DFT-HSE06 predicts that a N-site vacancy in Ga₂₇As₂₆N (P1) has a (-1/+1) thermodynamic transition level above the valence band edge of 0.72 eV and a (-1/+1) thermodynamic transition level below the conduction band edge of 0.34 eV.
r²SCAN+rVV10 with HSE06 band edges predicts that Al on Zn's site in ZnIn2TeSe3 (P1) has a (0/+1) thermodynamic transition level above the valence band edge of 1.64 eV and a (0/+1) thermodynamic transition level below the conduction band edge of 0.02 eV.
DFT-HSE06 gives a Mg-site vacancy in MgPdPt₂O₆ (Cmmm) a (-1/0) thermodynamic transition level above the valence band edge of 0.04 eV, a (-1/0) thermodynamic transition level below the conduction band edge of 2.12 eV, a (-2/-1) thermodynamic transition level above the valence band edge of 0.41 eV and a (-2/-1) thermodynamic transition level below the conduction band edge of 1.76 eV.
DFT-HSE06 gives H at an interstitial site in LaCuTeS (P2₁/c) (remark: further charges may be stable) a (-1/+1) thermodynamic transition level above the valence band edge of 0.54 eV and a (-1/+1) thermodynamic transition level below the conduction band edge of 0.53 eV.